DFT results

According to HSE06, MgMn3AuSn in R3m (remark: not the ground state; doubtful) has a calculated band gap of 0.00 eV.
According to HSE06, LiTaRuPb in F-43m has a calculated band gap of 1.41 eV.
According to GAM, Sr2ZnO2ClBr in I4mm has a calculated band gap of 1.86 eV.
At the GW (G0W0 from r²SCAN) level, CdScAlSe3Te in P1 shows a calculated band gap of 2.91 eV.